{"formula": "InLiSe2", "sg": "R-3m", "xc": "DFT (r2SCAN)", "crystallographic density Dx [g cm⁻³]": 5.35, "energy above the convex hull of competing phases [meV/atom]": 65, "atomisation energy per atom [eV per atom]": 3.24, "measured": "InLiSe2 (orthorhombic, Pna21): density 4.47 g/cm³"}